Calculated properties

formula; symmetry; method; result; experiment
ScNb4C5; I4/m; r2SCAN; rms Fermi velocity 6.33 10⁵ m/s; -
YScP; No. 62; PBEsol; net spin moment 0.00 Bohr magnetons per atom; -
CdBe3Te4; I-42m; HSE06; calculated minimum direct band gap 2.75 eV; -
HfZrN₂; No. 194; r2SCAN; "mass density 10.40 g cm⁻³; decomposition energy ΔE_d (compound minus competing phases) -42 meV atom⁻¹; energy of cohesion 7.38 eV atom⁻¹; density of states at the Fermi level 0.06 per eV per atom"; -
LiN; I-4m2; r2SCAN; mean atomic volume 8.9 Å³/atom; -
Ba2As3P4Br; P21/m; r2SCAN+rVV10; calculated minimum direct band gap 1.59 eV; -
klockmannite CuSe; -; r2SCAN+rVV10; "mass density 6.04 g cm⁻³; energy of cohesion 3.58 eV atom⁻¹; density of states at the Fermi level 0.28 per eV per atom"; density = 5.99 g/cm³ (298 K), cohesive energy = 603 kJ/mol, or 3.12 eV per atom (heats of formation)
(NS₂)(AsF₆); No. 12; HSE06; calculated electronic band gap 3.36 eV; -